DFT results

## Y2IrRh (Fm-3m), Pd dopant on an Ir site (Pd_Ir), 1 in 8
r²SCAN results
DOS within ~0.4 eV of EF: 0.399 states/eV per atom

## Mg2CdS2Se (100) (Cmc21), 12.3 Å film
HISS results
conduction band minimum below the vacuum level: 3.16 eV

## CuNi2TeO6 (R3), neutral vacant Ni site (Va_Ni) (site 2 of 2), 40-atom cell, from the pure elements
r2SCAN+rVV10 results
remark: doubtful: the run may have ended in a false, metastable or unconverged electronic or spin state
formation enthalpy: 2.72 eV

## FeRh4Si2 (R-3m)
PBEsol results
formation energy: -0.61 eV atom⁻¹

## CsCO3 (R-3c), neutral vacant C site (Va_C), 40-atom cell, from the pure elements
r²SCAN results
remark: doubtful: the cells may be in different spin or electronic states, so their differences needn't come from the stated change
formation enthalpy: 3.98 eV

## Ca5Ir3S9O3 (P-62m)
HSE06 results
spin polarization near the Fermi level: 43.44 %
largest atomic spin magnetic moment: 0.313 Bohr magnetons

## TbAu2Si2 (100) (I4/mmm), 6.4 Å film
HSE06 results
calculated energy band gap: 0.00 eV

## ordered TiCoCuGa0.5Al0.5 (P-4m2), neutral Ga-on-Cu antisite defect (Ga_Cu), 32-atom cell, from the pure elements
PBEsol results
formation enthalpy: -0.03 eV

## NaAuO2 (Cmcm), (100) surface, 7.2 Å film
HISS results
calculated energy band gap: 3.55 eV

## LiAgGa2S4 (I-4)
optB88-vdW results
CBM effective mass: 0.23 m_e

## RaPo3 (P4/mbm), Bi dopant on a Po site (Bi_Po) (6-fold site), 1 in 24
HSE06 results
remark: doubtful: it includes the strain energy of another functional's geometry
substitution energy E_sub: 1.20 eV

## CaInAlF6 (P312), neutral H interstitial, 27-atom cell, from the pure elements
LDA results
remark: doubtful: it includes the strain energy of another functional's geometry
formation enthalpy: 1.56 eV

## ordered In0.375Ga0.625P0.875As0.125 (Pmm2), neutral In-on-P antisite defect (In_P) (site 1 of 7), 32-atom cell
PBEsol results
remark: doubtful
total spin magnetic moment of the cell: 0.222 Bohr magnetons
largest atomic spin magnetic moment: 0.027 Bohr magnetons

## ScCu2AlGa2 (Cccm)
PET-OMat-S (machine-learned potential) results
remark: doubtful: the cell and its end members may not have kept one structure
mixing enthalpy with respect to P6/mmm ScCu2Al3 and P6/mmm ScCu2Ga3: -12.94 meV atom⁻¹

## Ca2AgIn8 (P4/mmm), neutral vacant In site (Va_In) (site 2 of 3), 33-atom cell, from the pure elements
HSE06 results
remark: doubtful: it includes the strain energy of another functional's geometry
formation enthalpy: 0.88 eV

## LaH2Cl (R-3m), two-dimensional (2D) nanosheet, 3 layers
HISS results
VBM depth below vacuum: 7.01 eV